Q: What does HSE06 give for InAl3As3Bi (space group P3m1, #156)?
A: The computed lowest direct band-gap energy E_dir is 0.416 eV.

Task: estimate the PET-MAD-S 1.6+D3(BJ) (machine-learned potential) result for boron monoselenide (BSe) (space group R-3m, #166) (+1.6% isotropic strain within the (0001) plane) (remark: without LO-TO splitting).
Answer: top zone-centre optical mode 1004 cm-1

Q: What does HSE06 give for PtAu2Zn3 (space group P4/mmm, #123) (with the lattice vectors of NiAu2Zn3)?
A: The lowest zone-centre optic mode frequency (negative when imaginary) is 61.69 cm-1.

Q: What does r2SCAN give for baddeleyite-type TiO2 (space group P21/c) (+3% shear strain between [100] and [010])?
A: The lowest zone-centre optic mode frequency (negative when imaginary) is 129.5 cm-1, the mean electronic dielectric constant ε_∞ is 6.882 and the orientationally averaged refractive index in the long-wavelength limit is 2.623.
In experiments on unstrained TiO2 (phase not stated), the refractive index is 2.7 (in the visible). In experiments on unstrained TiO2 (rutile, P42/mnm), the electronic permittivity is 7.3 (square of refractive index).

Task: estimate the DSH result for GaAlB2N4 (space group R3m) (-1% biaxial strain in the (0001) plane).
Answer: computed lowest direct band-gap energy E_dir 5.680 eV

Q: What does MACE-MPA-0 (machine-learned potential) give for La3CuSnSe7 (space group P63, #173) (+1.2% isotropic strain within the (0001) plane)?
A: The energy difference ΔE with respect to the unstrained lattice is 1.421 meV/atom and the mean in-plane stress (negative in compression) is 0.749 GPa.

Task: estimate the HSE06 result for TiGeO4 (space group Cmmm, #65) (+0.75% axial strain in the [001] direction).
Answer: computed lowest direct band-gap energy E_dir 2.854 eV

Q: What does r2SCAN+D3(BJ) give for Heusler NbRu2Al (+1.5% (001) biaxial strain, out-of-plane dimension fixed)?
A: The D(E) averaged from about 0.2 eV below to about 0.2 eV above E_F is 0.042 states/eV per atom, the energy difference ΔE with respect to the unstrained lattice is 11.82 meV/atom and the mean in-plane stress (negative in compression) is 8.490 GPa.

Task: estimate the PBEsol result for Pb2Nb2O7 (space group C2/m, #12).
Answer: formation enthalpy -2.15 eV/atom

Task: estimate the HSE12s result for dihafnium silicide (Hf2Si) (space group I4/mcm, #140).
Answer: lowest zone-centre optic mode frequency (negative when imaginary) 106.2 cm-1

Q: What does DSH give for K2TlCl3 (space group Immm, #71) (+1.5% isotropic strain within the (100) plane)?
A: The computed lowest direct band-gap energy E_dir is 6.662 eV.

Task: estimate the HSE06 result for Y3Pt2Ga (space group P4/mmm).
Answer: atomic volume 21.9 A^3/atom